compound, symmetry, system, method, remark, result, experiment
Pt2GeSi, "Pmc21, #26", shear strain of +1.12% between the [001] and [100] directions, PBEsol, -, density of electronic states g(E) within roughly 0.2 eV on either side of the Fermi level 0.233 states/eV per atom; strain energy per atom 0.363 meV atom⁻¹; τ 0.671 GPa, -
TaWSn2S8, "Pmm2, #25", -, PBE+D3(BJ), -, volume 20.8 Å³/atom, -
Ca3TaCAs2, "P-6m2, #187", -, MACE-MPA-0 (machine-learned potential), without LO-TO splitting, highest Γ-point phonon frequency 417 cm-1, -
GeSi2N4, Pm, "+3% uniaxial strain along [100], other dimensions held", GFN1-xTB (tight binding), -, me* 0.83 m₀, -
YMnAu2Sn, P42/mnm, -, PBE, -, a-axis lattice constant 7.779 Å; lattice parameter c 7.057 Å, -
NiCuAl2, R3m, -, LDA, -, calculated Eg 0.00 eV, -
SnSi3O8, Cmmm, -, PBEsol, -, hole effective mass (harmonic mean over directions) 1.359 m₀, -
t-barium tin tetrafluoride, -, "biaxially strained by -2.4% in the (001) plane, cell otherwise fixed", rev-vdW-DF2, -, calculated smallest valence-to-conduction band gap at the same k-point 3.531 eV, -
Mn3SnN, "R-3m, #166", -, LAK, -, density of electronic states g(E) within roughly 0.4 eV on either side of the Fermi level 0.370 states/eV per atom; maximum site-projected spin moment 3.412 μB, "Mn3SnN (T1 tetragonal (c/a > 1)): ordered moment 3.5 μB (for Mn, Mn(III) site, approximate, preliminary data, neutron diffraction)"
ZnHgSTe, "P4/mmm, #123", -, MACE-MPA-0 (machine-learned potential), -, shear modulus (VRH average) 21.57 GPa; Hill Young's modulus EH 57.26 GPa; C11 73.04 GPa; C12 37.03 GPa; C13 44.00 GPa; C33 117.3 GPa, -
MgHf11Si8, "P4/m, #83", -, PBE, -, volumetric mass density 10.12 g/cc; mean NN distance 2.624 Å; a-axis lattice constant 7.002 Å; lattice parameter c 7.406 Å; first-shell ⟨d⟩ at the Hf site 2.825 Å, -
GeSb2SeTe3, -, "sheet, +1.2% uniaxial strain in its plane, at right angles to a shortest lattice vector", PBE0@PBE, doubtful, E_vac − E_VBM 6.15 eV, -